Computed values

Q: What does r2SCAN give for ScRuP (P-62m) (+2% (0001) biaxial strain)?
A: The near-Fermi-level density of states (DOS, window half-width ≈ 0.2 eV) is 0.313 states/eV per atom.

Q: What does PBE give for AlB2-type TaB2 (P = 2 GPa)?
A: The near-Fermi-level density of states (DOS, window half-width ≈ 0.2 eV) is 0.351 states/eV per atom, the mean Fermi velocity ⟨v_F⟩ is 8.531 10⁵ m/s, the orientationally averaged unscreened plasma frequency is 9.083 eV, the intraband plasma energy for polarisation parallel to the basal plane is 8.947 eV, the Drude plasma energy ħω_p along the c axis is 9.349 eV and the ⟨ρλ⟩ (orientational average) is 5.788 10⁻¹⁶ Ω m².

Task: estimate the r2SCAN+SOC result for InAlNSb (P3m1) (-1% uniaxial strain along [0001]).
Answer: near-Fermi-level density of states (DOS, window half-width ≈ 0.2 eV) 0.155 states/eV per atom, E(ε) − E(0) 0.839 meV/atom and uniaxial stress (tension positive) -1.374 GPa

Task: estimate the PBEsol result for RuCo (Cm) ([001] axis strained uniaxially by -4.5%).
Answer: near-Fermi-level density of states (DOS, window half-width ≈ 0.2 eV) 1.291 states/eV per atom, spin polarisation of the electronic states near the Fermi level 0.13 %, largest local spin magnetic moment μ_spin 0.581 μ_B, E(ε) − E(0) 40.92 meV/atom and uniaxial stress (tension positive) -25.54 GPa